RPA@r²SCAN gives TiTa2C2 (space group Immm) a ΔHf of -0.72 eV/atom.

PET-OMat-S (machine-learned potential) predicts that BeHg3S4 (space group P-43m) has a ΔHf of -0.32 eV/atom.

DFT (r2SCAN) gives VNiC (space group P-62m, #189) a ΔHf of -0.15 eV/atom.

PET-OMat-S (machine-learned potential) predicts that In2S2Te (space group Immm, #71) has a ΔHf of -0.37 eV/atom.